Crystal  Symmetry  System  Method  Remark  Result
Zr₃Hf₄C₇  R3̄m  neutral Zr vacancy (V_Zr) (site 2 of 2), 42-atom host supercell  PBEsol  -  density of states within about 0.4 eV of the Fermi level 0.275 states/eV per atom
SnTiS₂Se₂  Cm  As-for-S substitution (As_S) (site 3 of 3), 1 in every 12 substituted  HSE06  -  density of states within about 0.4 eV of the Fermi level 0.207 states/eV per atom
Zr₅ScN₆  C2/m  C-for-N substitution (C_N) (site 1 of 2), 1 in every 18 substituted  PBEsol  -  density of states within about 0.4 eV of the Fermi level 0.289 states/eV per atom
ZnRh₃La₂  R3̄m  neutral Rh vacancy (V_Rh), 24-atom host supercell  r2SCAN+SOC  -  density of states within about 0.4 eV of the Fermi level 0.473 states/eV per atom
CuLaO₃  R3̄c  neutral antisite La on the Cu sublattice (La_Cu), 40-atom host supercell  vdW-DF  -  density of states within about 0.4 eV of the Fermi level 0.281 states/eV per atom
AgSrBa₃  Pm3̄m  -  HSE03  -  density of states within about 0.4 eV of the Fermi level 1.138 states/eV per atom
ZnPtBa  P6₃/mmc  Sr-for-Ba substitution (Sr_Ba), 1 in every 8 substituted  r²SCAN  doubtful  density of states within about 0.4 eV of the Fermi level 0.375 states/eV per atom
AlIn₅As₆  P1̄  neutral In vacancy (V_In) (site 1 of 3), 36-atom host supercell  PBEsol  -  density of states within about 0.4 eV of the Fermi level 0.421 states/eV per atom
Cr₂ZnTe₄  Fd3̄m  neutral antisite Zn on the Cr sublattice (Zn_Cr), 28-atom host supercell  vdW-DF2  -  density of states within about 0.4 eV of the Fermi level 0.282 states/eV per atom; spin polarisation near the Fermi level 43.41 %; net spin moment of the cell 20.41 μB; largest spin moment on one atom 3.289 μB
AgPt₇  Fm3̄m  neutral interstitial H (Hᵢ), 32-atom host supercell  LDA  -  density of states within about 0.4 eV of the Fermi level 1.139 states/eV per atom
InZr₃  I4/mmm  Ta-for-Zr substitution (Ta_Zr) (site 1 of 2), 1 in every 27 substituted  r2SCAN+SOC  -  density of states within about 0.4 eV of the Fermi level 0.895 states/eV per atom
In₁₀NiLa₂  I4/mmm  neutral antisite In on the La sublattice (In_La), 26-atom host supercell  HSE06  doubtful  density of states within about 0.4 eV of the Fermi level 0.271 states/eV per atom
Pd₁₄MnW  P4/mmm  neutral antisite W on the Pd sublattice (W_Pd) (site 4 of 5), 32-atom host supercell  r²SCAN  -  density of states within about 0.4 eV of the Fermi level 0.825 states/eV per atom; spin polarisation near the Fermi level -0.82 %; net spin moment of the cell 7.99 μB; largest spin moment on one atom 4.138 μB
Ca3Au8Si3  P-1  -  HISS  -  density of states within about 0.4 eV of the Fermi level 0.290 states/eV per atom
Bi₂GaY₆  P31m  -  AM05  -  density of states within about 0.4 eV of the Fermi level 1.387 states/eV per atom
Pt₂FeTa  I4/mmm  -  EV93  -  density of states within about 0.4 eV of the Fermi level 0.576 states/eV per atom; spin polarisation near the Fermi level -48.20 %; largest spin moment on one atom 2.565 μB
Ti2Si3  P63/mmc  Mn substituting for Ti, 1 in 16  r²SCAN  -  density of states within about 0.4 eV of the Fermi level 0.492 states/eV per atom; spin polarisation near the Fermi level 2.03 %; net spin moment of the cell 3.138 μB; largest spin moment on one atom 3.209 μB
AlB2-type ScB₂  P6/mmm  Pb-for-Sc substitution (Pb_Sc), 12.5% Pb doping  r²SCAN  -  density of states within about 0.4 eV of the Fermi level 0.299 states/eV per atom
AlPd₉Zr₂  P4/mmm  -  r²SCAN  -  density of states within about 0.4 eV of the Fermi level 0.299 states/eV per atom
AlIn₃N₃P  P3m1  -  PBEsol  -  density of states within about 0.4 eV of the Fermi level 0.101 states/eV per atom
ZnLa₂Ge  Fm3̄m  -  AM05  -  density of states within about 0.4 eV of the Fermi level 0.685 states/eV per atom
CoZrSi₂  Immm  Hf-for-Zr substitution (Hf_Zr) (14-fold site), 1 in every 8 substituted  PBEsol  doubtful: it relaxed to a cell whose proportions differ from the given one's by over 8%  density of states within about 0.4 eV of the Fermi level 0.376 states/eV per atom
LuRhSn  P31m  Pt substituting for Rh (next to 6 Lu and 3 Sn), 1 in 9  PBEsol  -  density of states within about 0.4 eV of the Fermi level 0.511 states/eV per atom
Pt2Te3  C2/m  -  HSE06  -  density of states within about 0.4 eV of the Fermi level 0.245 states/eV per atom
MoNb₃  Fm3̄m  neutral Mo vacancy (V_Mo), 32-atom host supercell  MS-B86bl  -  density of states within about 0.4 eV of the Fermi level 1.128 states/eV per atom
TaNbCAs  P-3m1  -  rMS-RPBEl  -  density of states within about 0.4 eV of the Fermi level 0.329 states/eV per atom
GaGeSb  P3̄m1  neutral Ge vacancy (V_Ge), 24-atom host supercell  HSE12  -  density of states within about 0.4 eV of the Fermi level 0.164 states/eV per atom
Pd₃Pt₂  I4/mmm  Au-for-Pd substitution (Au_Pd) (next to 8 Pd and 4 Pt), 1 in every 15 substituted  HSE06  -  density of states within about 0.4 eV of the Fermi level 1.149 states/eV per atom
AuSnSb  P213  S substituting for Sb, 1 in 8  LDA  -  density of states within about 0.4 eV of the Fermi level 0.407 states/eV per atom
1T-VSe2  P-3m1  La substituting for V, 1 in 9  r2SCAN+D3(BJ)  -  density of states within about 0.4 eV of the Fermi level 0.548 states/eV per atom; spin polarisation near the Fermi level 65.06 %; net spin moment of the cell 7.948 μB; largest spin moment on one atom 1.474 μB
trigonal BaSi2  P-3m1  -  LDA  -  density of states within about 0.4 eV of the Fermi level 0.325 states/eV per atom
ZnPd₅Nb  P4/mmm  Li-for-Zn substitution (Li_Zn), 1 in every 4 substituted  r2SCAN+SOC  -  density of states within about 0.4 eV of the Fermi level 0.322 states/eV per atom